Simulation summary

Compound & Space group & Theory & Remark & Calculated band gap [eV] & measured \\
\hline
K2NiF4-type Ca2SiO4 & I4/mmm & an optimally tuned hybrid & - & 7.4 & - \\
rhombohedral TbHfON & R3m & r²SCAN & 4f levels left out & 0.0 & - \\
tetragonal CdIn$_{2}$SiSb$_{4}$ & I-42m & HSE06+D3 & - & 0.9 & - \\
tetragonal silicon(IV) oxide & I-42d & r²SCAN & - & 6.5 & SiO2 (phase not stated): band gap 9.0 eV (300 K) \\
rhombohedral ZnHfO$_{3}$ & R-3c & r²SCAN & - & 4.1 & - \\
tetragonal Ca$_{4}$As$_{2}$Se & I-42d & HSE06 & - & 2.4 & - \\
orthorhombic Pb$_{6}$O(BO$_{3}$)$_{3}$Br & Pbcm & HSE06 & - & 3.9 & - \\
orthorhombic CuScSnS$_{3}$ & Cmc2$_{1}$ & HSE06 & - & 2.0 & - \\
HgZnS2 & I-42d & DD-r2SCANH with spin-orbit coupling & - & 1.8 & - \\
monoclinic ZnSnSbP & Cc & HSE06 & - & 0.9 & - \\
chalcopyrite ZnSiAs2 & I-42d & DD-r2SCANH with spin-orbit coupling & - & 1.8 & band gap 1.74 eV (chalcopyrite, 298 K, pseudodirect) \\
cubic Sc$_{2}$Ti$_{2}$O$_{7}$ & Fd-3m & evGW0 & - & 4.5 & - \\
MgCr2F12 & R-3 & HSE06 & - & 2.6 & - \\
theta-aluminium oxide & C2/m & DD-RSH-CAM & - & 8.7 & band gap 7.4 eV (θ) \\
Ag7CuAu8F32 & I422 & PBE0 & - & 2.7 & - \\
rhombohedral GaAlSb$_{2}$ & R3m & an optimally tuned hybrid with spin-orbit coupling & - & 0.8 & - \\
monoclinic Sc$_{7}$V$_{8}$MoO$_{32}$ & C2 & HSE06 & - & 1.1 & - \\
SrHg12Cd11O24 & C2/m & r2SCANh & - & 1.9 & - \\
orthorhombic V$_{3}$Si$_{2}$O$_{8}$ & Cmce & HSE06 & - & 1.9 & - \\
orthorhombic Cu$_{2}$TiS$_{4}$ & Imma & HSE06 & - & 0.0 & - \\
tetragonal CuCd$_{2}$InS$_{4}$ & I-42m & HSE06 & - & 1.5 & - \\
trigonal NiPt$_{15}$Si$_{24}$ & P3m1 & r²SCAN & - & 0.0 & - \\
monoclinic Ga$_{16}$Sn$_{7}$OsO$_{32}$ & Cm & HSE06 & - & 1.8 & - \\
orthorhombic BaCu$_{2}$Te$_{2}$ & Pnma & HSE06 & - & 1.3 & - \\